First-principles data

When a (110) slab of CsBaBi (space group F-43m) is calculated with r²SCAN+rVV10, the γ_surf is 0.3 J/m².
We ran r2SCAN on a (010) slab of LiSi2N3 (space group Cc) and found that its γ_surf is 2.5 J/m².
When a (110) slab of K12Ga5Ge7H41 (space group Pm) is calculated with r2SCAN, the γ_surf is 0.2 J/m².
We ran r²SCAN+rVV10 on the (110) surface of NdTh2Sb3Te (space group Cc) and found that its γ_surf is 1.0 J/m².
We ran r²SCAN+rVV10 on a (210) slab of CuFeSi2N4 (space group Pc) (remark: may be polar) and found that its γ_surf is 2.3 J/m².
When a (111) slab of CdIn2SnBi4 (space group I-42m) is calculated with r²SCAN+rVV10, the γ_surf is 0.5 J/m².
When the (010) surface of Ti2TaC3 (space group Pnma) is calculated with r2SCAN, the γ_surf is 1.7 J/m².
We ran r²SCAN+rVV10 on a (001) slab of In8P6S3 (space group Imm2) (remark: may be polar) and found that its γ_surf is 0.9 J/m².
We ran r2SCAN on a (10-17) slab of Ba3LaGaIr2O12 (space group R3m) (remark: perhaps lowered by a distortion) and found that its γ_surf is 0.9 J/m².
We ran r2SCAN on a (11-21) slab of AgInS2 (space group P3m1) and found that its γ_surf is 0.5 J/m².
We ran r2SCAN on a (100) slab of Mg2AsBr (space group I-42d) and found that its γ_surf is 0.5 J/m².
We ran r2SCAN on the (102) surface of Mn3Cu2 (space group I4/mmm) and found that its γ_surf is 2.0 J/m².